Cs5CuO2Te (P4/mmm) (under 0.5 GPa) was studied in MACE-MPA-0 (machine-learned potential), where its V/N equals 37.9 Å³ per atom.